DFT results

| Formula | Space group | Functional | Remark | Formation energy [eV/atom] | experimental value |
|---|---|---|---|---|---|
| monoclinic In10N2As3PSb4 | #6 | DFT-PBEsol | - | 0.08 | - |
| monoclinic In4Ba4As3P | #6 | DFT (LDA) | doubtful: it includes the strain energy of another functional's geometry | -0.88 | - |
| tetragonal SnCuPd | #139 | DFT-HSE06 | doubtful: it includes the strain energy of another functional's geometry | -0.37 | - |
| MnSn4Te4Se | I4 | MACE-MPA-0 (machine-learned potential) | - | -0.30 | - |
| monoclinic Al5InSb2As4 | #6 | DFT-r2SCAN | - | -0.43 | - |
| NbRu2RhAl2 | P4mm | GAM | doubtful: it includes the strain energy of another functional's geometry | -0.66 | - |
| SiGe3S4 | Cm | DFT (LDA) | doubtful: it includes the strain energy of another functional's geometry | -0.34 | - |
| orthorhombic RhRu3Zr4 | #38 | DFT-r2SCAN | - | -0.65 | - |
| monoclinic Ni7IrGeSi7 | #6 | DFT-PBEsol | - | -0.58 | - |
| MgSn7O8 | Amm2 | r2SCAN+D3(BJ) | - | -1.56 | - |
| monoclinic Cu5Ge | #12 | DFT-HSE06 | doubtful: it includes the strain energy of another functional's geometry | -0.01 | - |
| rhombohedral Sc2Se3 | #167 | AM05 | doubtful: it includes the strain energy of another functional's geometry | -1.72 | - |
| orthorhombic TlCNS | #57 | TM | doubtful: it includes the strain energy of another functional's geometry | 0.01 | formation enthalpy = 6.8 kcal/mol (single crystal, 298 K) |
| tetragonal Pd4HfMg3 | #123 | PET-OMat-S (machine-learned potential) | - | -0.72 | - |
| monoclinic Hg2Mg2STe3 | #6 | PET-OMat-S (machine-learned potential) | - | -0.54 | - |
| hexagonal InMg7 | #187 | DFT (LDA) | - | -0.04 | - |